Computed values

With r2SCAN+D3(BJ)-ATM, we obtain for the (100) face of orthorhombic LaTiO3 (Pnma, orthorhombic) (11.2 Å thick) a density of states within about 0.2 eV of the Fermi energy of 0.420 states/eV per atom.
With DFT (LDA), we obtain for the (110) face of OsAl (Pm-3m, cubic) (10.6 Å thick) a density of states within about 0.2 eV of the Fermi energy of 0.875 states/eV per atom.